Simulation summary

monoclinic NiAuF6 in C2/c by r2SCAN+U shifted to the HSE06 gap => calculated onset above band gap 0.29 eV, onset of direct absorption at 10 per μm 2.50 eV, direct absorption at 589 nm 0.00 per μm, efficiency of an ideal solar cell 0.5 μm thick by direct absorption 11.7 %
tetragonal SrRu4Ge6 in I-42m by r²SCAN => volume 17.9 Å³ per atom
cubic Ti3Pd in Pm-3n by r²SCAN => log moment slope with log volume 1.81, hydrostatic bulk modulus 142 GPa
LaMgIr2Ga2 in P-3m1 by r²SCAN => interband ε2 (0.5 eV) 52, interband ε2 (0.75 eV) 44, interband ε2 (1 eV) 36, interband ε2 (1.25 eV) 22, interband ε2 (1.5 eV) 20, interband ε2 (2 eV) 20
Sr4Ga3Al in Pmm2 by r²SCAN => elastic constant (C44) 21.1 GPa, elastic constant (C55) 14.1 GPa, elastic constant (C66) 26.6 GPa
hexagonal Sc6Sn2P in P-62m by r²SCAN => density 4.55 g/cm³
monoclinic ordered W0.25Mo0.75 in Cm by r²SCAN => bulk modulus 284 GPa
tetragonal Sr2Pt4Zn3In in P-4m2 by r²SCAN => reflectance (450 nm) 53 %, reflectance (550 nm) 63 %, reflectance (633 nm) 65 %, reflectance (650 nm) 65 %
monoclinic KNp(AsO4)2 in C2/m by r²SCAN => sizes of spin moments (with spin-orbit coupling, Np) 1.67 μB, net spin moment (with spin-orbit coupling) 1.87 μB per formula unit
monoclinic NiIr3Sb8 in P2/m by r²SCAN => mean interband ε2 from 800 to 2500 nm 17
LaHfPd6 in P4/mmm by r²SCAN => absorption of a small sphere in water (400 to 700 nm) 8.2 μm²/μm³, absorption of a small sphere in water (700 to 1350 nm) 2.3 μm²/μm³
monoclinic BaSr4Ca8 in C2/m by r²SCAN => electrons per atom (filled shells, Ba 5p) 6.0, band centre from the Fermi level (filled shells, Ba 5p) -14.46 eV
monoclinic Cu2ZnGeTe2S2 in C2 by r2SCAN shifted to the HSE06 gap => calculated onset above band gap 0.04 eV, onset of direct absorption at 10 per μm 1.76 eV, direct absorption at 589 nm 19 per μm, efficiency of an ideal solar cell 0.5 μm thick by direct absorption 30.3 %
Sc6CO5 in C2/m by r²SCAN => plasma frequency 5.08 eV, rms Fermi velocity 6.06 ×10⁵ m/s, resistivity times mean free path 12.0 ×10⁻¹⁶ Ω m², lowest plasma frequency 4.92 eV, highest plasma frequency 5.22 eV, resistivity times mean free path along best axis 11.6 ×10⁻¹⁶ Ω m²
La5Se5S in C2/m by r2SCAN+rVV10 => interband ε2 (0.5 eV) 9.0, interband ε2 (0.75 eV) 11, interband ε2 (1 eV) 8.8, interband ε2 (1.25 eV) 3.2, interband ε2 (1.5 eV) 1.6, interband ε2 (2 eV) 1.3
tetragonal Sr5Si2As in I4/mcm by r²SCAN => shear modulus 26.3 GPa, Young's modulus 63.6 GPa, Poisson ratio 0.21, density 3.74 g/cm³, hydrostatic bulk modulus 35.6 GPa, universal anisotropy index 0.22
trigonal Ac3Al2RhO9 in P-3m1 by r2SCAN shifted to the HSE06 gap => onset of direct absorption at 1 per μm 3.83 eV, calculated onset above band gap 0.16 eV, onset of direct absorption at 10 per μm 5.71 eV, direct absorption at 589 nm 0.00 per μm, efficiency of an ideal solar cell 0.5 μm thick by direct absorption 0.3 %
monoclinic K2SrCeSe4 in P2/m by r2SCAN+rVV10 => electron density of states mass 29 m_e, effective density of conduction states at 300 K 4e+21 per cm³, distance to the next conduction band 0.00 eV, hole mass 1.3 m_e, hole density of states mass 1.6 m_e, effective density of valence states at 300 K 5e+19 per cm³
triclinic C17H13AgClN3O4S in P-1 by r2SCAN+rVV10 => mean Bader basin volume (Ag) 21.1 Å³, mean Bader basin volume (C) 9.9 Å³, mean Bader basin volume (O) 17.1 Å³, mean Bader basin volume (N) 14.2 Å³, mean Bader basin volume (H) 5.1 Å³, mean Bader basin volume (S) 5.5 Å³
rhombohedral K3Cr(OH)6 in R-3c by r2SCAN+U shifted to the HSE06 gap => refractive index at 589 nm (across c) 1.60, refractive index at 589 nm (along c) 1.65
orthorhombic Sc3Ag4Sn4 in Immm by r²SCAN => interband ε2 (0.5 eV) 34, interband ε2 (0.75 eV) 23, interband ε2 (1 eV) 21, interband ε2 (1.25 eV) 20, interband ε2 (1.5 eV) 24, interband ε2 (2 eV) 23
rhombohedral Ba2Sr2Mg3 in R-3m by r²SCAN => wavelength (dip in reflectance) 420 nm, reflectance (dip in reflectance) 45 %
tetragonal Y2Ir4Ga3Al in P-4m2 by r²SCAN => interband ε2 (3 eV) 15, interband ε2 (5 eV) 6.6
monoclinic Ba2ScUS6 in P21/c by r2SCAN+rVV10 => energy of formation -2.19 eV per atom